Computed values

At the DFT-PBEsol level, LaZnSn2 (P4/nmm) (on the lattice of YZnSn2) shows a density of states N(E) averaged over approximately EF ± 0.2 eV of 0.401 states/eV per atom.
At the DFT-PBEsol level, Mn2N (P63/mmc) (at 2 GPa) shows a density of states N(E) averaged over approximately EF ± 0.2 eV of 0.849 states/eV per atom.
At the v2-sregTM level, TaVWSi6 (Fmm2) shows a density of states N(E) averaged over approximately EF ± 0.2 eV of 0.298 states/eV per atom.
According to DFT-r2SCAN, AuAg (R-3m) has a density of states N(E) averaged over approximately EF ± 0.2 eV of 0.263 states/eV per atom, a mean Fermi speed of 14.07 10⁵ m/s, a Hill shear modulus of 26.93 GPa, an E_VRH of 75.51 GPa, a Poisson's ratio (Voigt–Reuss–Hill average) of 0.402 and a polycrystalline P-wave velocity of 3.364 km/s.
According to vdW-DF3-opt2, rock-salt InAs (Fm-3m) (+2% biaxial strain in the (001) plane) has a density of states N(E) averaged over approximately EF ± 0.2 eV of 0.622 states/eV per atom, a mean Fermi speed of 7.979 10⁵ m/s, a strain-induced change in total energy of 7.946 meV per atom and a mean in-plane stress σ∥ (positive = tensile) of 2.687 GPa.
According to BLYP, Ni2AuSn2 (P3m1) (at 3 GPa) has a density of states N(E) averaged over approximately EF ± 0.2 eV of 0.472 states/eV per atom.
According to DFT-HSE06, Ba2NiCuAs2 (P-6m2) has a density of states N(E) averaged over approximately EF ± 0.2 eV of 0.233 states/eV per atom.
According to DFT-r2SCAN, Ti2PdNiZn2In2 (P-4m2) (on the lattice of Zr2PdNiZn2In2) has a density of states N(E) averaged over approximately EF ± 0.2 eV of 0.525 states/eV per atom.
According to HISS, Mn2RuSi (F-43m) has a density of states N(E) averaged over approximately EF ± 0.2 eV of 0.206 states/eV per atom, an electron spin polarization in an energy window around EF of 65.16 % and a largest local magnetic moment (spin contribution) of 4.188 μB.
At the DFT (LDA) level, ordered ZrCuGe0.5Si0.5P (P-4m2) shows a density of states N(E) averaged over approximately EF ± 0.2 eV of 0.154 states/eV per atom.
According to DFT-HSE06, NbF4 (I4/mmm) has a density of states N(E) averaged over approximately EF ± 0.2 eV of 0.261 states/eV per atom.
At the LDA+SOC level, V5Cr (P4/mmm) shows a density of states N(E) averaged over approximately EF ± 0.2 eV of 1.530 states/eV per atom.